* ScBrCl (space group P6₃mc), (112̄0) slab: r²SCAN+rVV10 specific surface energy 0.57 J m-2
* HfFeGaH (hafnium iron gallium hydride) (space group P4/nmm), (101) slab: GGA-PBEsol specific surface energy 1.90 J m-2
* Ti-Fe-Pd-Sn compound Ti₄Fe₂Pd₃Sn₄ (space group P4₂/nmc), (101) slab: r²SCAN specific surface energy 1.63 J m-2
* SrCaMnGeO6 (space group Pc), (100) surface: r²SCAN (remark: may be polar) specific surface energy 1.33 J m-2
* LiGa₄PbAs₃ (lithium gallium lead arsenide) (space group P4̄3m), (221) slab: r²SCAN specific surface energy 0.49 J m-2
* NbO(PO₄) (space group C2/m), (001) slab: r²SCAN specific surface energy 0.38 J m-2
* Ba₂MgO₃ (barium magnesium oxide) (space group C2/c), (101̄) slab: r²SCAN specific surface energy 0.70 J m-2
* Sr-Ni-Pd compound Sr₃NiPd₈ (space group P6̄m2), (101̄0) slab: GGA-PBEsol specific surface energy 1.24 J m-2
* LiBe₄H₄(BH₄)₅ (space group P4̄), (101) slab: r²SCAN specific surface energy 0.06 J m-2
* Hf₈N₅ (hafnium nitride) (space group P4̄m2), (100) slab: r²SCAN specific surface energy 1.78 J m-2
* K₄HgP₂ (potassium mercury phosphide) (space group R3̄m), (101̄1) slab: r²SCAN+rVV10 specific surface energy 0.27 J m-2
* BaMgTe₂ (barium magnesium telluride) (space group Pnma), (101) slab: r²SCAN+rVV10 (remark: perhaps lowered by a distortion) specific surface energy 0.51 J m-2